Computed values

Crystal  Case  Method  Remark  1σ spread of the In 3d core-level binding-energy shift over 4 sites where that atom is In [eV]
amorphous InGaZnO4 of low density (5.24 g/cm³)  nearest metal to an H on metal at an O vacancy holding one H (charge +1)  r2SCAN ΔSCF  not checked against measurements; a learned potential made the glass; some sites include a lasting rearrangement of the glass  0.20